First-principles data

BaCr2Fe2O7 [R32]
functional: PBE+U
formation energy: -1.95 eV per atom

SrSm3Ni2O8 [Amm2]
functional: PBE+U
lattice constant a: 5.371 Å
lattice constant b: 5.338 Å
lattice constant c: 12.40 Å